When TiNb9 (space group #123) is calculated with RPA@r2SCAN, the formation energy from the elements is 0.01 eV/atom.